Simulation summary

We ran PBEsol+D3(BJ) on neutral V_{Se} in Bi4 S2 Se1 (R-3m, rhombohedral) (28-atom supercell) and found that its density of states within about 0.4 eV of the Fermi level is 0.284 states/eV per atom.
We ran r2SCAN on neutral Au_{Pd} (site 2 of 5) in Au1 Nb1 Pd14 (P4/mmm, tetragonal) (32-atom supercell) and found that its mean outward shift of the defect site's first shell of neighbours is 0.018 Å and its largest shift of a host atom is 0.022 Å.
When the (001) face of Co2 Ni1 (I4_1/amd, tetragonal) (d_slab = 10.3 Å) is calculated with r2SCAN+rVV10 (remark: doubtful), the spin polarisation near the Fermi level is -58.17 %.
When the (100) surface of Y3Cu2 (Cmmm) (4.4 Å film) is calculated with LDA, the work function is 3.2 eV.